DFT results

WMoS4 (P-3m1), Re substituting for Mo, 1 in 8 | r²SCAN (remark: doubtful: the moment doesn't fit the electron count, so bands are partly filled on this k-mesh) | net spin moment of the cell 0.500 μB | largest spin moment on one atom 0.153 μB
KYF2I2 (R3m, no. 160), point defect S_I (6-fold site), 1 out of 8 | r2SCAN+rVV10 (remark: doubtful: the moment doesn't fit the electron count, so bands are partly filled on this k-mesh) | net spin moment of the cell 0.778 μB | largest spin moment on one atom 0.176 μB
Lu4S5O (C2, no. 5), point defect As_S (site 3 of 3), 20% As substitution | PBEsol+D3(BJ) | net spin moment of the cell 0.938 μB | largest spin moment on one atom 0.519 μB
beta-Si3N4 (P63/m), C substituting for N (site 2 of 2), 1 in 24 | PBEsol+D3(BJ) | net spin moment of the cell 0.999 μB | largest spin moment on one atom 0.350 μB
Na5ReO6 (C2/m, no. 12), point defect Mg_Na (site 1 of 3), 20% Mg substitution | GGA-PBEsol (remark: doubtful) | net spin moment of the cell 0.003 μB | largest spin moment on one atom 0.003 μB
Co3Zn2 (P3m1, no. 156), point defect Al_Co (site 3 of 6), 16.7% Al substitution | LDA (remark: doubtful) | net spin moment of the cell 5.169 μB
ordered Ga0.4Al0.6Sb (R3m, no. 160), point defect V_Sb (q = 0) (site 1 of 5), 30-atom simulation cell | PBE+D3(BJ) (remark: doubtful) | net spin moment of the cell 0.328 μB | largest spin moment on one atom 0.069 μB
demicheleite-(Br) (bismuth sulfobromide) (Pnma, no. 62), point defect Te_Br, 12.5% Te substitution | PBE+D3(BJ) | net spin moment of the cell 1 μB | largest spin moment on one atom 0.306 μB
LaYH6O6 (P-6, no. 174), point defect V_H (q = 0) (site 2 of 2), 28-atom simulation cell | mBJ | net spin moment of the cell 1 μB | largest spin moment on one atom 0.765 μB
ordered AlP0.5As0.5 (P3m1, no. 156), point defect V_As (q = 0), 36-atom simulation cell | PBE+D4 (remark: doubtful: the moment doesn't fit the electron count, so bands are partly filled on this k-mesh) | net spin moment of the cell 0.720 μB | largest spin moment on one atom 0.150 μB
cubic strontium fluoride (Fm-3m, no. 225), point defect H_i (q = 0), 24-atom simulation cell | mBJ | net spin moment of the cell 1 μB | largest spin moment on one atom 0.505 μB
6H-ZnS (P63mc), neutral Zn vacancy (site 3 of 3), 36-atom cell | revPBE+D3 (remark: doubtful) | net spin moment of the cell 0.183 μB | largest spin moment on one atom 0.047 μB
SrCaW2O8 (I-4, no. 82), vanadium incorporated on the W sublattice (site 1 of 2), 1 out of 4 | WC | net spin moment of the cell 1 μB | largest spin moment on one atom 0.183 μB
Si2GeN4 (P1, no. 1), point defect Ga_Ge (site 2 of 4), 1 out of 4 | AM05 (remark: doubtful: the moment doesn't fit the electron count, so bands are partly filled on this k-mesh) | net spin moment of the cell 0.506 μB | largest spin moment on one atom 0.103 μB
ordered CaTe0.75Se0.25 (Pm-3m, no. 221), point defect Te_Ca (q = 0) (next to 6 Te), 32-atom simulation cell | GGA-PBEsol (remark: doubtful: the moment doesn't fit the electron count, so bands are partly filled on this k-mesh) | net spin moment of the cell 1.329 μB | largest spin moment on one atom 0.402 μB
SnSi2O6 (C2), neutral Sn vacancy, 36-atom cell | RPBE | net spin moment of the cell 4 μB | largest spin moment on one atom 0.489 μB